At the PBE level, a (110) film of CeHfN2 (about 7 Å thick ({100} on the underlying cubic axes), with Lu for the outermost Ce) (remark: doubtful) shows a work function of 2.3 eV.

At the r²SCAN level, the (100) surface of NiCu5 (space group C2/m) (4.1 Å film) shows a surface energy of 1.6 J/m2.

At the r²SCAN level, a neutral V_O center (site 2 of 4) in SnGeSi₂O₈ (space group C2) (24-atom cell, from the pure elements) shows a defect formation energy of 4.2 eV.

At the PBEsol level, Au₃CuIn₂(110) surface (space group P4mm) (5.0 Å film) (remark: doubtful) shows a density of states within about 0.2 eV of the Fermi level of 0.370 states/eV per atom.